Simulation summary

A substitutional Al dopant (Al_Si) (site 1 of 4) in Si (C2/m) (2.08% Al) was studied in HSE06 hybrid DFT (remark: doubtful), where its net spin magnetisation per cell equals 0.250 Bohr magnetons and its highest spin moment of any atom equals 0.024 Bohr magnetons.

Within vdW-DF3-opt2, a 2D sheet of Ge2ZrF8 (C2/m) (2 layers) (remark: doubtful) is found to have a harmonic mean of the directional hole effective masses of 2.094 m₀.

Within DFT-LDA, the (1 0 0) face of TlInSe (C2/m) (5.4 Å film) is found to have an electron affinity (EA) of 3.46 eV.

As measured, Cu2HgSnSe4 (I-42m) has a band gap of 0.17 eV (tetragonal). Within HSE06 hybrid DFT, stannite Cu2HgSnSe4 (I-42m) is found to have a calculated max. energy gap near E_F of 0.296 eV and a calculated energy of the lowest unoccupied state relative to the highest occupied state of 0.296 eV.

In substituting for Hf (next to 2 S, 2 Se and 2 Te) in Hf2S2SeTe (Pm) (1 in 8) was studied in DFT (PBEsol) (remark: doubtful: it includes the strain energy of another functional's geometry), where its substitution energy E_sub equals 3.25 eV.

Within PET-OMAD-S (machine-learned potential), the (1 0 0) face of CaPtCuGa2 (I-4m2) (4.1 Å film) is found to have a specific surface energy of 0.94 J/m^2.

A Ta-for-Al substitution (Ta_Al) in MnAl (Pm-3m) (1 in 16) was studied in r2SCAN meta-GGA, where its cell parameter a equals 3.042 angstrom, its average distance from the dopant site to its 8 nearest neighbors equals 2.667 angstrom and its ΔV_atom/V_atom equals 1.041 %.

Within SevenNet-l3i5 (machine-learned potential), the (1 1 0) face of VWGe4 (P4/mmm) (6.9 Å film) is found to have a specific surface energy of 0.98 J/m^2.

Within DFT (PBEsol), a neutral Ca interstitial (Ca_i) in BaCa3Al8 (Cm) (36-atom cell) is found to have a density of states N(E) averaged over approximately E_F ± 0.4 eV of 0.507 states/eV per atom.

The (0 1 0) face of Nb2WMo3 (Cmmm) (20.2 Å film) was studied in HISS (remark: doubtful), where its density of states N(E) averaged over approximately E_F ± 0.2 eV equals 0.465 states/eV per atom.

Within DFT-LDA, V3CrPt12 (Im-3m) is found to have a ΔE_f of -0.40 eV per atom.

An In-for-Ag substitution (In_Ag) in Ba3Au3Ag2 (P21/m) (1 in 8) was studied in rev-vdW-DF2, where its density of states N(E) averaged over approximately E_F ± 0.4 eV equals 0.494 states/eV per atom.